DFT (r2SCAN) gives an O atom (bonded to 2 In and 2 Zn; 3.89 Å from the defect) at interstitial H (charge -1; as a hydroxyl; nearest metals Zn at 2.4 Å, Zn at 2.4 Å, In at 2.6 Å, Zn at 2.7 Å and In at 2.9 Å) in indium zinc oxide (amorphous, 1 In per 5 Zn) (remark: not checked against measurements; a learned potential made the glass; it may ionize in a larger cell; metals trap two of the electrons, and in HSE06 such forms are almost never as stable as charge +1; without the cell's charged background, about 0.2 eV higher per unit of positive charge; with the core hole its sign may differ) an initial-state oxygen 1s core-electron binding energy minus its mean value in the film without defects of 0.33 eV and an initial-state O 1s core-level shift (CLS) from the same atom's binding energy in the pristine structure of 0.20 eV.

DFT (r2SCAN) gives Ru migration by the vacancy mechanism in HfC (Fm-3m) (on Hf's site, paired with a vacancy of Hf) (remark: not checked against measurements; a lower path may be missing; activation energies built on it missed their lab check) a migration barrier in all three dimensions of 4.55 eV and an energy of the highest solute–vacancy exchange transition state above the lowest-energy solute–vacancy pair of 3.71 eV.

HSE06 on r²SCAN geometries gives a Zn atom (bonded to 4 O; 3.70 Å from the defect) at an O vacancy holding one H (charge +1; as H on metal; the missing O was bonded to 1 In and 3 Zn; nearest metals Zn at 2.0 Å, Zn at 2.1 Å, In at 2.4 Å, Zn at 2.8 Å and Zn at 3.4 Å) in amorphous In-Zn oxide (In:Zn = 1:3) (remark: such values missed their lab check; a learned potential made the glass) a ⁶⁷Zn NQCC (C_Q) of 12.8 MHz.

CCSD(T)//ωB97X-D3(BJ) predicts that the gas-phase formation of Al(CH₃O)₃ and CH₄ from Al(CH₃O)₂(CH₃) and CH₃OH by protonolysis (remark: the same calculation in ωB97M-V missed its lab check on activation energies) has an enthalpic barrier at 298 K from infinitely separated reactants along the singlet reaction path of -7.4 kJ/mol.

DD-PBE0 on HSE06 geometries predicts that a complex of a N antisite on the O site and an O antisite on the N site in disilicon dinitride oxide (Cmc2₁, no. 36) (charge +1, spin 1/2, about C1 symmetry, nucleus: Si with 3 N at 1.66 to 1.70 Å and 1 O at 1.78 Å, 1.66 Å from the atom with the most spin) has a site spin magnetisation (Voronoi-cell integration) of 0.002 electrons.

r²SCAN on HSE06 geometries gives In on Hf's site next to Sn on Hf's site in monoclinic HfO2 (P21/c) (charge 0, spin 1/2, about C1 symmetry, nucleus: O with 3 Hf at 2.04 to 2.19 Å, 2.68 Å from the atom with the most spin) (remark: a lower, rearranged state exists; the sign means little, as η is near 1) a nuclear quadrupole coupling constant of ¹⁷O of -1.70 MHz.

ωB97M-V/SMD//B3LYP-D4 gives the aqueous cleavage of the Ge-Si bond of GeH2(SiH3)-SiH3 (a cluster model of SiGe) by water (no further explicit waters, etchant at 1 mol/L, direct path with no adduct) (remark: this method missed its lab check; ωB97M-V's barriers for Ge and SiGe are far above those from measured etch rates) a gas-phase electronic energy component of the Gibbs free energy of activation at 25 °C of 207.2 kJ/mol, an implicit solvation term in ΔG‡ (25 °C) of -20.0 kJ/mol, a ZPE correction to the activation free energy at 25 °C of 3.6 kJ/mol, a thermal enthalpy part of the Gibbs energy barrier at 25 °C of -2.0 kJ/mol and a -TΔS term in the Gibbs free energy barrier at 25 °C of 25.8 kJ/mol.

DFT (PBEsol) gives Pca2₁ HfO₂ with 3.12% Al on cation sites and 1.56% H on anion sites (stress-free boundary conditions, one quasirandom Hf₃₁AlO₆₃H simulation cell, whole-cell polarization switching that swaps polar and spacer layers) (remark: the same calculation in r2SCAN+rVV10 missed its lab check; another path to the same state is lower; real films switch at far lower fields) an Ec,int from the path's maximum slope, forward direction of 16.4 MV/cm and an intrinsic coercive field from max. dE/dP along the path, backward switching of 14.1 MV/cm.